DFT results

1. initially clean Cu(111) surface with O at a coverage of 6.1 × 10¹⁴ cm⁻², recoil ejection of Cu from the surface, one trajectory following a 7.139 eV push of Cu directly away from the surface along its normal, 9 Cu-Cu and 1 Cu-O bonds holding it, 1.13 Å beneath the uppermost atom, 0.66 nm² cell at 0 K: r2SCAN molecular dynamics net upward shift of the copper atom 98.34 fs into the trajectory 3.54 angstrom, net upward shift of the copper atom 122.34 fs into the trajectory 4.02 angstrom, net upward shift of the copper atom 158.34 fs into the trajectory 4.53 angstrom